Simulation summary

Formula, Symmetry, System, Method, Remark, Result
orthorhombic Hf0.5Zr0.5O2 between TiN(111) electrodes with 5.6 more O per nm², -, N atom (bonded to 6 Ti at 2.15 to 2.17 Å; 3.0 Å from the defect's centre; 3.5 Å into the electrode from the electrode's outer plane that the polarization points away from) at O on N's site (3.5 Å into the electrode from the electrode's outer plane that the polarization points towards) in a stack, r²SCAN, one small model of the interface; the oxide has a head-to-head domain wall, Bader charge of N (ground state) -1.82 e
surface-fluorinated (-111)-oriented monoclinic HfO2 (fluorine areal density 18.3 nm⁻²), -, "N atom (bonded to 2 C and Hf, and to Hf of the surface) of intact adsorbed Hf(NEtMe)4, θ = 0.76 nm⁻²", r²SCAN on r²SCAN+rVV10 geometries, "the surface is metastable, as it has a lower form; a bond of the surface opens", "Bader charge of N (ground state) -1.31 e; Bader charge of N (with the core hole, counting its charge) -1.22 e; adsorbate's gain of Bader electrons with the core hole (which overstates the charge transfer) 0.22"
wurtzite aluminium nitride, P6_3mc, "Sc_Al-Sc_Al complex, q = 0", r²SCAN, -, Bader charge of N (one atom 1.3 Å from the defect's centre) -2.10 e; Bader charge of N (one atom 2.1 Å from the defect's centre) -2.26 e; Bader charge of N (mean over 2 atoms 2.6 Å from the defect's centre) -2.25 e; Bader charge of Al (mean over 2 atoms 2.7 Å from the defect's centre) 2.40 e; Bader charge of N (mean over 2 atoms 3.1 Å from the defect's centre) -2.25 e; Bader charge of N (one atom 3.5 Å from the defect's centre) -2.26 e
"bare cubic TaN(100), distorted", -, "N atom (bonded to 2 C and Si) of intact adsorbed SiH3(NiPr2), coverage 0.65 per nm²", r²SCAN on r²SCAN+rVV10 geometries, "the thin slab distorts; the surface is metastable, as it has a lower form; at best metastable, as a reacted form is lower", Bader charge of N (ground state) -1.51 e
bare Mo(110), -, "N atom (bonded to 2 C and Hf) of intact adsorbed Hf(NEtMe)4, coverage 0.65 per nm²", r²SCAN on r²SCAN+rVV10 geometries, "the hole is probably overscreened in this small cell; a charge-transfer final state, so the main line may lie higher", "Bader charge of N (with the core hole, counting its charge) -1.20 e; adsorbate's gain of Bader electrons with the core hole (which overstates the charge transfer) 0.68"
bare β-Si3N4(0001), -, "N atom (in C8H21N2Si; bonded to 2 C and Si, and to Si of the surface) of reacted SiH2(NEt2)2 (split into C8H21N2Si (on N and Si) and H (on Si)), coverage 0.67 per nm²", r²SCAN on r²SCAN+rVV10 geometries, "the surface is metastable, as it has a lower form; other products may be lower", "Bader charge of N (ground state) -1.60 e; Bader charge of N (with the core hole, counting its charge) -1.38 e; adsorbate's gain of Bader electrons with the core hole (which overstates the charge transfer) 0.21"
"bare, unpassivated (10-10) GaN", -, "surface N atom (bonded to 3 Ga, and to Ti of the adsorbate; 0.1 Å above the adsorbate-free surface's top heavy atom) beside intact adsorbed Ti(NMe2)4, θ = 1.01 nm⁻²", r²SCAN on r²SCAN+rVV10 geometries, "partly dissociated, with a bond stretched by over 18%", "Bader charge of N (ground state) -1.61 e; Bader charge of N (with the core hole, counting its charge) -1.36 e"
"silanol-terminated SiO2 (α-cristobalite, (101) face) with 4.9 single ≡Si–OH sites per nm²", -, "N atom (in CuH3N2; bonded to H, N and Cu) of the adsorbed product of the step O-Cu(hfac)* + N2H4 → O-Cu(NHNH2)* + Hhfac (earlier: Cu(hfac)2 binds at O-H and loses hfac as Hhfac), θ = 0.61 nm⁻²", r²SCAN on r²SCAN+rVV10 geometries, the product may have lower forms, Bader charge of N (ground state) -0.59 e; local spin moment of N (ground state) 0.41 μB
bare Rh(111) slab, -, "N atom (in C4H10NSi; bonded to 2 C and Si) of reacted SiH3(NEt2) (split into C4H10NSi (on Rh) and 3 × H (on Rh)), θ = 1.01 nm⁻²", r²SCAN on r²SCAN+rVV10 geometries, other products may be lower, "Bader charge of N (ground state) -1.57 e; Bader charge of N (with the core hole, counting its charge) -1.35 e; adsorbate's gain of Bader electrons with the core hole (which overstates the charge transfer) 0.78"
"chlorinated α-Al2O3(0001), with 5.1 terminal Cl and 5.1 bridging OH per nm²", -, "N atom (in C6H18N3Zr; bonded to 2 C and Zr; one of 2 alike) of the adsorbed product of the step O-H* + Zr(NMe2)4 → O-Zr(NMe2)3* + HNMe2, coverage 0.73 per nm²", r²SCAN on r²SCAN+rVV10 geometries, the product may have lower forms, "Bader charge of N (ground state) -1.26 e; Bader charge of N (with the core hole, counting its charge) -1.20 e; adsorbate's gain of Bader electrons with the core hole (which overstates the charge transfer) 0.16; range of the initial-state N 1s shifts over the like atoms (highest less lowest) 0.09 eV"
"bare, unpassivated (100) TiN", -, "N atom (in C2H6N; bonded to 2 C, and to Ti of the surface) of the adsorbed product of the step Zr(NMe2)4 → Zr(NMe2)3* + NMe2*, θ = 0.86 nm⁻²", r²SCAN on r²SCAN+rVV10 geometries, the program warned about the relaxation's electronic state; the product may have lower forms; the hole is probably overscreened in this small cell, "Bader charge of N (with the core hole, counting its charge) -1.19 e; adsorbate's gain of Bader electrons with the core hole (which overstates the charge transfer) 0.58"
clean (11-20) surface of the 4H polytype of SiC, -, "N atom (in C4H12NSi; bonded to 2 C and Si, and to Si of the surface) of reacted SiMe3(NMe2) (split into C4H12NSi (on C and Si) and CH3 (on Si)), θ = 0.93 nm⁻²", r²SCAN on r²SCAN+rVV10 geometries, other products may be lower, "Bader charge of N (ground state) -1.61 e; Bader charge of N (with the core hole, counting its charge) -1.39 e; adsorbate's gain of Bader electrons with the core hole (which overstates the charge transfer) 0.23"
"bare, unpassivated (111) Cu2O", -, "N atom (bonded to 2 C, and to Cu of the surface) of intact adsorbed pyridine, θ = 0.81 nm⁻²", r²SCAN on r²SCAN+rVV10 geometries, "another termination may be more stable; the surface is metastable, as it has a lower form; includes a rearrangement of the slab; less sure, as electrons probably drifted into a level that the hole pulls down", "Bader charge of N (with the core hole, counting its charge) -1.20 e; adsorbate's gain of Bader electrons with the core hole (which overstates the charge transfer) 0.38"
TiN(001)/a-HfO2/a-SiO2/TiN(001) with 1.7 nm⁻² of excess O, -, N atom (bonded to 6 Ti at 2.09 to 2.13 Å; 3.5 Å from the defect's centre; 2.1 Å into the electrode from the electrode's outer plane against the amorphous HfO2) at interstitial H (3.2 Å into the electrode from the electrode's outer plane against the amorphous HfO2) in a stack, r²SCAN, "one small model of the interface; the stack has a lower, rebuilt form", Bader charge of N (ground state) -1.82 e